Task: estimate the r2SCAN meta-GGA result for a suspended (0001)-oriented film, 0.65 nm in thickness, of Os (space group P6_3/mmc, no. 194) (slab of 3 atomic layers, ordered H adlayer (7.7 atoms/nm²) on the top surface) (remark: not checked against measurements).
Answer: adsorption energy per H atom relative to ½ H2 (negative = bound, no ZPE) -0.44 eV